First-principles data

formula, symmetry, method, average volume per atom [Å³/atom]
MgTiAg4, "Cmmm, orthorhombic", HSE12, 17.2